First-principles data

When Ti2P2O9 (P21/c) is calculated with DD-RSH-CAM, the computed bandgap energy is 7.43 eV. We ran PBEsol on FePdB₂ (No. 74) (spins alternating (100) planes) and found that its computed bandgap energy is 0.00 eV. We ran r2SCAN on VFeCoGa (P42/mmc) and found that its computed bandgap energy is 0.00 eV. When Ga₂S₃ (No. 166) is calculated with HSE06+D3(BJ), the computed bandgap energy is 1.00 eV. In experiments on Ga2S3 (Cc), the band gap is 2.8 eV. When Al₂V₃Mo₂ (No. 12) (on the lattice of Hf2V3Mo2) is calculated with HSE12s, the computed bandgap energy is 0.00 eV. When Cd₄ZnS₅ (No. 119) is calculated with r2SCAN, the computed bandgap energy is 1.65 eV. We ran HSE06 on TaNb₂MoC₄ (No. 2) (C2/m order) and found that its computed bandgap energy is 0.00 eV. We ran LAK on reidite (ZrSiO4) (I41/a) and found that its computed bandgap energy is 4.89 eV. Experimentally, ZrSiO4 (body-centred tetragonal, I41/amd) has a band gap of 6.5 eV (approximate).